DFT results

Formula  Space group  Case  Functional  Remark  Result  measured
trigonal MoSiC2  P3m1, trigonal  +0.75% biaxial strain in the (0001) plane  DFT (r2SCAN)  -  V/N 11.7 Å³ per atom  -
orthorhombic ZnGaAlO4  Imma, orthorhombic  +1.2% biaxial strain in the (001) plane  DFT (PBEsol)  -  electron effective mass m* 0.28 m0  -
rhombohedral In2GaAlO6  R3, rhombohedral  -  PBE+D3(BJ)  -  directionally averaged hole effective mass (harmonic mean) 1.987 m0  -
monoclinic NbWAsP3  Cm, monoclinic  -  DFT (PBEsol)  -  min. optical phonon freq. at Γ (imag. as negative) 140.3 cm-1  -
orthorhombic HfTiGe2  Cmmm, orthorhombic  -  DFT (PBE)  -  mean density of states in a window of roughly ±0.2 eV centred on E_F 0.477 states/eV per atom  -
Ba3CdV2O9  P-3m1  -  PBE+U  -  largest local magnetic moment (spin contribution) 0.000 Bohr magnetons  -
orthorhombic GaAl2B2As5  Imm2, orthorhombic  -2% uniaxial strain along [100]  DFT (r2SCAN)  -  directionally averaged hole effective mass (harmonic mean) 0.249 m0; strain energy 3.951 meV per atom; stress along the uniaxial loading direction (positive for tension) -3.409 GPa  -
tetragonal VNbC2  P4/mmm, tetragonal  -  WC  doubtful: it includes the strain energy of another functional's geometry  relative energy vs. R-3m ordering 39.14 meV per atom  -
MgHfO3  I4/mcm  -  SevenNet-0 (machine-learned potential)  -  E_f -2.89 eV per atom  -
Pb4SnTe5  C2/m  -  mBJ  doubtful  directionally averaged hole effective mass (harmonic mean) 0.108 m0  -
NaLaSn2O6  P4/mmm  -  SevenNet-0 (machine-learned potential)  -  G_VRH 67.22 GPa; Young's modulus (Voigt–Reuss–Hill average) 173.2 GPa; single-crystal elastic constant C11 247.2 GPa; single-crystal elastic constant C12 66.76 GPa; single-crystal elastic constant C13 87.89 GPa; single-crystal elastic constant C33 250.4 GPa  -
hexagonal Y3CF5  P-62m, hexagonal  -  DFT (PBE)  -  electron effective mass m* 0.59 m0  -
cubic Mg2Ni  Fm-3m, cubic  -  TPSS  doubtful: it includes the strain energy of another functional's geometry  E_f 0.15 eV per atom  Mg2Ni (P6222): formation enthalpy = -51.9 kJ/mol
orthorhombic Au3Ag3Sn2  Pmm2, orthorhombic  at 10 GPa  DFT (PBEsol)  -  a 2.942 Å; cell parameter along the b axis 9.175 Å; c-axis length 5.162 Å; mass per unit volume 13.73 g/cm³; mean nearest-neighbour distance 2.818 Å; minimum first-shell distance around Sn 2.915 Å  -
MnFe7  P2/m  -  MEAM (force field)  -  G_VRH 82.98 GPa; Young's modulus (Voigt–Reuss–Hill average) 213.4 GPa  -
GeSnS2Se2  -  nanosheet, +1.2% uniaxial strain along a shortest lattice vector  PET-OMAD-S (machine-learned potential)  -  strain energy 0.981 meV per atom; 2D uniaxial stress σ (positive in tension) 0.688 N/m  -